First-principles data

1. Mg2CuN (Cmcm): DFT-r2SCAN permittivity at 633 nm (ε1) 2.4, permittivity at 633 nm (ε2) 8.8
2. Sr2Cr2O5N (P4/mmm): DFT-r2SCAN mean spins with what they induce (Cr) 1.41 μB
3. tetragonal ordered Sc<sub>2</sub>Ga<sub>2.5</sub>Al<sub>0.5</sub> (P4/m): DFT-r2SCAN mean Bader basin volume (Sc) 12.2 Å³, mean Bader basin volume (Ga) 23.9 Å³, mean Bader basin volume (Al) 16.7 Å³
4. cubic CuHfZn<sub>2</sub> (F-43m): DFT-r2SCAN mean interband ε2 from 800 to 2500 nm 9.8
5. monoclinic Ge<sub>2</sub>Pt<sub>2</sub>Sn (C2/m): DFT-r2SCAN interband ε2 (3 eV) 18, interband ε2 (5 eV) 8.4
6. Th3BSe2 (C2/m): r2SCAN+rVV10 states at the Fermi level 0.38 per eV per atom
7. orthorhombic Hg<sub>3</sub>MnS<sub>4</sub> (Pmn2<sub>1</sub>): r2SCAN+rVV10 volume 24.5 Å³ per atom
8. CsNpO4 (P21/c): DFT-r2SCAN calculated least direct gap 1.51 eV, calculated band gap with spin-orbit coupling 1.00 eV
9. monoclinic Ca<sub>2</sub>Rb<sub>3</sub>Te<sub>6</sub>U (C2/m): r2SCAN+rVV10 nearest neighbours (U–Te) 3.02 Å, nearest neighbours (Ca–Te) 3.18 Å, nearest neighbours (Rb–Te) 3.59 Å
10. tetragonal LaRhSc<sub>2</sub> (P4/mmm): DFT-r2SCAN plasma frequency 4.45 eV, rms Fermi velocity 4.00 ×10⁵ m/s, resistivity times mean free path 10.7 ×10⁻¹⁶ Ω m², lowest plasma frequency 2.10 eV, highest plasma frequency 5.24 eV, resistivity times mean free path along best axis 7.85 ×10⁻¹⁶ Ω m²
11. hexagonal InSc<sub>3</sub>: DFT-r2SCAN quadrupole coupling size (In) 12.6 MHz, highest NQR line (In) 2.11 MHz
12. Fe3Co5 (Fmmm): DFT-r2SCAN states at the Fermi level per eV per atom of its element (Fe 3d) 0.40, states at the Fermi level per eV per atom of its element (Co 3d) 0.53